First-principles data

With r²SCAN, we obtain for AgIn12Sn6 (space group R-3, #148) an occupation n_5s per Sn atom of 1.6, a centroid of the occupied Sn 5s PDOS (E_F = 0) of -6.52 eV, an occupation n_5p per Sn atom of 2.3 and a centroid of the occupied Sn 5p PDOS (E_F = 0) of -3.15 eV. With r2SCAN+U, we obtain for BaLa3Ni2O8 (space group Amm2, #38) an energy above the hull (EAH) of 15 meV per atom and a volumetric mass density of 6.95 g/cm3. Calculations on SrAg2F8 (space group I422, #97) with r²SCAN yield a silver electric field gradient (V_zz) of -21.5 ×10²¹ V/m², a quadrupole asymmetry parameter for silver of 0.09, a strontium electric field gradient (V_zz) of -1.00 ×10²¹ V/m², a quadrupole asymmetry parameter for strontium of 0.00, a size of the Sr NMR quadrupolar coupling C_Q of 7.38 MHz and a highest Sr NQR frequency of 1.23 MHz. Calculations on RbPu(CO3)2 (space group C2/c) with r2SCAN+U yield an energy above the hull (EAH) of 0.0 meV per atom and a volumetric mass density of 5.14 g/cm3. With r²SCAN, we obtain for SrNi2Cu4 (space group I4/mmm, #139) a heat of formation of 0.08 eV/atom. With r²SCAN, we obtain for NiAsP (space group Pmn21, #31) a plasma frequency ω_p of 3.45 eV, a √⟨v_F²⟩ of 4.63 ×10⁵ m/s, a ρ·λ of 21.3 ×10⁻¹⁶ Ω m², a minimum plasma energy ħω_p of 3.13 eV, a maximum Drude plasma frequency of 3.97 eV and a ρ_0λ along the best axis of 18.2 ×10⁻¹⁶ Ω m². With r2SCAN+rVV10 shifted to the HSE06 gap, we obtain for Rb2BaNp2S7 (space group I4/mmm, #139) a refractive index at 589 nm (E ⊥ c) of 2.40 and a c-axis refractive index at 589 nm of 3.03. With r²SCAN, we obtain for CaLa4N4 (space group I4/m, #87) a real part of the dielectric function at 633 nm of 5.2 and an absorptive part ε_2 of the complex permittivity for 633 nm light of 2.5. Calculations on TiTe (titanium(II) telluride) (space group Pnma, #62) with r²SCAN yield a magnetization M of 0.00 μ_B/atom. With r²SCAN, we obtain for KMnIrAs2 (space group I-4m2) a magnitude of m_s(Mn) with SOC of 3.07 μ_B and a magnitude of m_s(Ir) with SOC of 0.29 μ_B. Calculations on La2Ni2GeAs (space group P-6m2, #187) with r²SCAN yield a shear modulus G of 39.4 GPa, an E of 104 GPa, a Poisson's ratio (μ) of 0.32, a volumetric mass density of 7.18 g/cm3, a modulus of hydrostatic compression of 97.1 GPa and an elastic anisotropy (universal index) of 0.15. With r2SCAN+rVV10, we obtain for Sn3TeS2 (space group Immm, #71) a 400–700 nm absorption cross section per volume of a sphere in water in the small-particle limit of 9.3 μm²/μm³ and a 700–1350 nm absorption cross section per volume of a sphere in water in the small-particle limit of 2.3 μm²/μm³. Calculations on Li3In3CrCl8 (space group C2/m) with r2SCAN+U yield a density of states effective mass for electrons of 0.38 m_e, an effective density of states in the conduction band at 300 K of 5.9e+18 cm^-3, an energy separation to the next conduction band of the same spin of 0.84 eV, an energy separation to the opposite-spin conduction band minimum of 0.01 eV, a m_h of 6.5 m_e and a m*_DOS,h of 3.9 m_e. With r²SCAN, we obtain for VMnP2 (space group Pmc21, #26) a maximum sphere-projected spin moment of 2.89 μ_B and an energy of the lowest competing magnetic order relative to the lowest altermagnetic order of -42 meV per magnetic atom. With HSE06, we obtain for Sr4Sn4O11 (space group Pm, #6) a computed smallest valence-to-conduction band separation at the same k-point of 1.42 eV, a bandgap calculated with spin–orbit coupling (SOC) of 0.63 eV and a computed min. direct gap (incl. SOC) of 1.42 eV. Calculations on VMnRu2 (space group P4/mmm, #123) with r²SCAN yield a heat of formation of -0.28 eV/atom.